First-principles data

compound, case, method, remark, ε_vert(+2 → +1) − E_VBM of 4H-SiC [eV], "reorganization energy in the final charge state, q = +2 → +1 [eV]", ΔQ (+2/+1) [amu^½ Å]
substitutional Si on the C site near the SiO₂/4H-SiC(11̄00) interface, "at a depth of 2.1 Å in the 4H-SiC from interface 2, site bound to 4 Si", DFT-HSE06, one site in one model; a metastable level; includes a wider rearrangement of the stack; its depth differs with its charge; this method missed its lab check; includes rebonding, 2.76, 1.56, 25.0